Calculated properties

the reaction H2O* + Cl* → HCl* + OH* on Ir(111) by rev-vdW-DF2 (remark: not checked against measurements) -> reaction energy (each species adsorbed separately) 1.40 eV
gaseous Cd(NMe2) by PBE0-D3(BJ) -> Cd-N distance (centre to ligand) 2.363 Å, intrinsic atomic orbital charge on the central Cd 0.31 e, Bader charge on the central Cd 0.22 e
Si-I, hydrogen interstitial, charge 0, spin 1/2, about D3d symmetry, nucleus: Si with 4 Si at 2.35 to 2.36 Å, 5.69 Å from the atom with the most spin, mean of 6 alike by hybrid DFT (HSE06) (remark: this charge is never the stable one; probably depends on the cell's size; the isotropic part lacks core polarization) -> principal ²⁹Si hyperfine value (smallest in size) -25.3 MHz, principal ²⁹Si hyperfine value (middle in size) -25.8 MHz, principal ²⁹Si hyperfine value (largest in size) -28.2 MHz
a free-standing (001) film of 6 cation layers cut from polar orthorhombic (Pca21) HfO2, polar axis c, with 1 × (O replaced by NH) on each face per 26 Å² cell, faces named by its polarization as cut by r²SCAN+rVV10 (remark: not checked against measurements; the film left that phase as it relaxed, and what it became depends on the search; rough, as the bare film leaves this phase) -> energy change from the bare film (per O replaced by NH, taking up NH3 and giving off H2O, negative if favorable) 1.099 eV